Computed values

* an isolated pair of neutral La and Re atoms, lowest electronic state found, classical scattering by the repulsive part of the potential, by centre-of-mass energy: scalar-relativistic r²SCAN (remark: not checked against measurements) MTCS at 100 eV 5.37 Å², MTCS at 300 eV 3.68 Å², MTCS at 1000 eV 2.19 Å², MTCS at 3000 eV 1.24 Å²